[HSE] FeGeSbO₆ in P3̄1c, no. 163: calculated band-gap energy = 3.55 eV
[the study of a defect (r²SCAN, against HSE06's band edges)] Bi₇Ta₃O₁₈ in P1, no. 1, Se at an interstitial site (Seᵢ): defect formation energy at mid-gap under the most favorable growth conditions = 2.70 eV, energy to form the interstitial from its elemental reservoir at a mid-gap Fermi level = 2.48 eV
[r²SCAN] Hf₆IrN₄ in Cmcm, no. 63: elongation of the equilibrium crystal habit = 1.12, flatness of the Wulff construction = 1.03, largest {hkl} Wulff area fraction = 39 %, weighted surface energy of the Wulff shape = 1.99 J/m^2, formation energy of a 5 nm nanoparticle = -1.384 eV atom⁻¹, equilibrium morphology sphericity = 0.91
[r²SCAN] NaSrHfNbO₆ in F4̄3m, no. 216, (100)-oriented surface: specific surface energy = 1.20 J/m^2
[r²SCAN] Y₃Zr₄N₈ in C2/m, no. 12: formation energy from the elements = -1.79 eV atom⁻¹
[r²SCAN] Bi₂SbTe₃ in P3̄m1, no. 164: atomic volume = 35.5 Å³ per atom
[r²SCAN+rVV10] Y₆GeS₄ in Cmcm, no. 63: atomic volume = 22.6 Å³ per atom
[r²SCAN+rVV10] Pt₃Bi₄Te₂ in P3, no. 143: bulk modulus B = 100 GPa
[r²SCAN+rVV10] LaZrTa3O11 in C2: atomic volume = 13.3 Å³ per atom
[r²SCANh] scheelite-type strontium tungstate: calculated band-gap energy = 5.90 eV
[r²SCAN] Mg₃ZnO₄ in Cm, no. 8, (313̄)-oriented surface: specific surface energy = 1.45 J/m^2
[r²SCAN] Mg2Nb2O7 in C2/m: electron polaron level depth (E_CBM − ε_pol) = 2.00 eV, electron self-trapping energy = 0.75 eV